DFT results

LiF(100), ligand transfer F* + Si(CH3)4 → CH3* + SiF(CH3)3, which hands CH3 to a top Li atom (originally bonded to 5 F), 1.18 nm² cell by r2SCAN+rVV10 => TS Bader partial charge on the reacting Li atom 0.90 e, TS Bader partial charge on the reacting F atom -0.93 e, TS Bader partial charge on the reacting Si atom 3.01 e, TS Bader partial charge on the reacting C atom -0.50 e